Simulation summary

* tetragonal Sc4Pt5In [P4/mmm], (101) surface, top layer a half layer of PtIn, then ScPt: DFT-r2SCAN scalar surface stress ½ Tr f (positive if tensile) 0.9 N/m
* triclinic Ba2P2TeO9 [P-1], O-site N (N_O), Wyckoff site 2i, x = 0.47, y = 0.7, z = 0.81: r2SCAN with HSE06 band edges (+/0) donor level above the valence band 0.98 eV, (+/0) donor level below the conduction band 4.18 eV, (0/-) acceptor level above the valence band 1.61 eV, (0/-) acceptor level below the conduction band 3.55 eV
* orthorhombic Li2GeO3 [Cmc21], O-site F (F_O), on the 8b lattice site at 0.15, 0.18, 0.4: r2SCAN with HSE06 band edges PL FWHM (300 K, hole capture, initial charge -1) 0.76 eV
* tetragonal Yb2MgSi2 [P4/mbm], (110) surface, top layer a half layer of Mg, then Yb: DFT-r2SCAN work function Φ 3.5 eV
* Cu2ZnSiSe1.5S2.5 [Pmn21], random solid solution: DFT-r2SCAN mean atomic volume 19 Å3/atom
* cubic ZrRu3C [Pm-3m], (110) surface, top layer a half layer of Ru, then ZrRuC: DFT-r2SCAN surface formation energy 2.9 J/m²
* Ba2Ag2NiO2Se2 [I4/mmm], (001) surface, ending in half a plane of Se over Ba, from the bulk band edges: DFT-HSE06 ionization potential 5.2 eV
* tetragonal Ga2TeSe2 [I41md], Se-on-Te antisite (Se_Te): r2SCAN+rVV10 with HSE06 band edges (remark: further charges may be stable) (0/2-) transition level above the valence band 2.27 eV, (0/2-) transition level below the conduction band 0.25 eV